Simulation summary

- oxygen interstitial close to the amorphous HfO2/amorphous InGa3Zn2O8 interface, d = 0.3 Å into a-InGa3Zn2O8 (interface 1), coordination 1 O + 2 Zn for charge +1 and 2 Hf + 2 Zn for charge -2: TASK (remark: one site in one model; shallow levels aren't counted; includes a wider rearrangement of the stack) equilibrium charge state for E_F = E_VBM of a-InGa3Zn2O8 1 e, most stable charge state when E_F lies at the CBM of a-InGa3Zn2O8 -2 e
- N on O's site near the interface of amorphous Al2O3 on amorphous InGa3Zn2O8, 2.5 Å into the amorphous InGa3Zn2O8 from interface 1, at a site bonded to 2 Ga + 2 Zn: TASK (remark: one site in one model; shallow levels aren't counted; includes a wider rearrangement of the stack; a more oxidized form may be more stable) equilibrium charge state for E_F = E_VBM of a-InGa3Zn2O8 5 e, most stable charge state when E_F lies at the CBM of a-InGa3Zn2O8 -1 e